Calculated properties

We ran r2SCAN on the complex formed by tin at the hafnium position and zirconium at the hafnium position (Sn(Hf)–Zr(Hf)) in m-HfO2 (q = 0) and found that its q_Bader(O) for one atom 4.0 Å from the defect center is -1.34 e, its q_Bader(O) for one atom 4.1 Å from the defect center is -1.35 e and its q_Bader(Hf) for one atom 4.6 Å from the defect center is 2.65 e. We ran r2SCAN on r2SCAN+rVV10 geometries on an O atom (in a molecule with no bond to the surface; bonded to C and Si; one of 3 alike) of intact adsorbed Si(nPr)(OMe)3 on (101) surface of α-cristobalite SiO2 bearing 2.4 trimethylsiloxy and 2.4 OH groups per square nanometer (adsorbed at a surface density of 0.61 × 10¹⁴ per cm²) (remark: one of several forms of this termination) and found that its ground-state partial charge on O from Bader analysis is -1.39 e, its Bader charge on core-ionised O, counting the hole's positive charge is -0.79 e, its increase in the adsorbate's Bader electron population with the core hole (an overestimate of the charge transfer) is 0.07 and its max–min spread in initial-state O 1s chemical shifts among like atoms is 0.43 eV. When a surface O atom (bonded to 2 Al, and to Zn of the adsorbate; level with the adsorbate-free surface's top heavy atom; one of 2 alike) beside the adsorbed product of the step O-H* + O-ZnEt* → (O)2Zn* + C2H6 (earlier: ZnEt2 binds at O-H and loses Et as C2H6) on hydroxylated alpha-phase Al2O3 (0001) with 15.3 × 10¹⁴ bridging OH groups per cm² (adsorbed at a surface density of 0.73 × 10¹⁴ per cm²) is calculated with r2SCAN on r2SCAN+rVV10 geometries (remark: the product may have lower forms), the ground-state partial charge on O from Bader analysis is -1.48 e, the Bader charge on core-ionised O, counting the hole's positive charge is -0.86 e and the max–min spread in initial-state O 1s chemical shifts among like atoms is 0.26 eV. We ran r2SCAN on the complex formed by strontium at the hafnium position and a hydrogen interstitial (Sr(Hf)–H(i)) in ordered Hf0.5Zr0.5O2 (Pc) (polar orthorhombic phase, Hf and Zr in alternate (001) planes, charge -3, atom: O with 2 Zr at 2.04 to 2.23 Å, 1 Hf at 2.12 Å, 1 Sr at 2.36 Å and 2 O at 2.38 to 2.39 Å, 2.3 Å from the defect) and found that its ground-state q_Bader(O) is -1.32 e and its O Bader charge variation ΔQ with respect to the perfect lattice is 0.00 e. We ran r2SCAN on r2SCAN+rVV10 geometries on an O atom (bonded to 2 Si of the surface; O-surface Si 1.65 to 1.67 Å) of reacted RuO4 (split into ORu (on Si) and 3 × O (on Si)) on NH2/H-terminated Si(100)-(2×1) (one of each per dimer, all NH2 on the same side of the dimer row) (adsorbed at a surface density of 0.85 × 10¹⁴ per cm²) (remark: other products may be lower) and found that its ground-state partial charge on O from Bader analysis is -1.64 e, its Bader charge on core-ionised O, counting the hole's positive charge is -0.98 e and its increase in the adsorbate's Bader electron population with the core hole (an overestimate of the charge transfer) is 0.39. We ran r2SCAN on r2SCAN+rVV10 geometries on a surface O atom (bonded to O and 3 La; 1.4 Å below the adsorbate-free surface's top heavy atom) beside reacted SF6 (split into F4S (on La) and 2 × F (on La)) on bare h-La2O3(0001) (adsorbed at a surface density of 0.83 × 10¹⁴ per cm²) (remark: other products may be lower; a little less sure, as it converged slowly) and found that its Bader charge on core-ionised O, counting the hole's positive charge is -0.46 e. When an O atom (in ClMoO2; bonded to Mo) of reacted MoO2Cl2 (split into ClMoO2 (on O and Ti) and Cl (on Ti)) on bare rutile TiO2(110) (coverage 0.87 per nm²) is calculated with r2SCAN on r2SCAN+rVV10 geometries (remark: other products may be lower), the ground-state partial charge on O from Bader analysis is -0.73 e, the Bader charge on core-ionised O, counting the hole's positive charge is -0.48 e and the increase in the adsorbate's Bader electron population with the core hole (an overestimate of the charge transfer) is 0.33. We ran r2SCAN on gold at the zirconium position (Au(Zr)) in monoclinic ZrO2 (charge -3, atom: O with 3 Zr at 2.05 to 2.16 Å, 2.4 Å from the defect) and found that its ground-state q_Bader(O) is -1.31 e and its O Bader charge variation ΔQ with respect to the perfect lattice is 0.05 e. We ran r2SCAN on r2SCAN+rVV10 geometries on an O atom (in a molecule with no bond to the surface; bonded to C and Si; one of 3 alike) of intact adsorbed (3-aminopropyl)triethoxysilane on (0001) surface of β-Si3N4 with NH2 and NH coverages of 6.0 and 6.0 nm⁻² (adsorbed at a surface density of 0.67 × 10¹⁴ per cm²) and found that its ground-state partial charge on O from Bader analysis is -1.40 e, its Bader charge on core-ionised O, counting the hole's positive charge is -0.79 e, its increase in the adsorbate's Bader electron population with the core hole (an overestimate of the charge transfer) is 0.05 and its max–min spread in initial-state O 1s chemical shifts among like atoms is 0.06 eV. We ran r2SCAN on r2SCAN+rVV10 geometries on a surface O atom (bonded to 2 Ga; 1.0 Å below the adsorbate-free surface's top heavy atom) beside the adsorbed product of the step O-H* + O-Ta(NMe2)4* → (O)2Ta(NMe2)3* + HNMe2 (earlier: Ta(NMe2)5 binds at O-H and loses NMe2 as HNMe2) on a-InGaZnO4 with OH coverage of 6.9 nm⁻² (adsorbed at a surface density of 0.86 × 10¹⁴ per cm²) (remark: one small patch, and a learned potential made the glass; the surface is metastable, as it has a lower form; the product may have lower forms) and found that its ground-state partial charge on O from Bader analysis is -1.23 e and its Bader charge on core-ionised O, counting the hole's positive charge is -0.74 e. We ran r2SCAN on r2SCAN+rVV10 geometries on an O atom (in C2H6InO; bonded to H and In, and to Zn of the surface) of the adsorbed product of the step O-InEt2* + H2O → O-InEt(OH)* + C2H6 (earlier: InEt3 binds at O-H and loses Et as C2H6) on (0001) face of wurtzite-structure ZnO after hydroxylation, carrying 5.6 OH bridges per nm² (adsorbed at a surface density of 0.92 × 10¹⁴ per cm²) (remark: the slab has an unscreened polarization field; the product may have lower forms) and found that its ground-state partial charge on O from Bader analysis is -1.29 e, its Bader charge on core-ionised O, counting the hole's positive charge is -0.84 e and its increase in the adsorbate's Bader electron population with the core hole (an overestimate of the charge transfer) is 0.25. When a surface O atom (bonded to Ta, and to Ta of the adsorbate; 0.1 Å below the adsorbate-free surface's top heavy atom; one of 2 alike) beside the adsorbed product of the step O-H* + O-TaCl4* → (O)2TaCl3* + HCl (earlier: TaCl5 binds at O-H and loses Cl as HCl) on amorphous Ta2O5 with 4.7 OH per nm² (coverage 0.79 per nm²) is calculated with r2SCAN on r2SCAN+rVV10 geometries (remark: one small patch, and a learned potential made the glass; the surface is metastable, as it has a lower form; the product may have lower forms), the ground-state partial charge on O from Bader analysis is -1.10 e and the Bader charge on core-ionised O, counting the hole's positive charge is -0.69 e. When an O atom (in O4Ru; bonded to Ru, and to 2 Ga of the surface) of reacted RuO4 (split into O3Ru (on Ga and N) and O (on Ga)) on bare GaN(10-10) surface (adsorbed at a surface density of 1.01 × 10¹⁴ per cm²) is calculated with r2SCAN on r2SCAN+rVV10 geometries (remark: other products may be lower), the ground-state partial charge on O from Bader analysis is -1.09 e.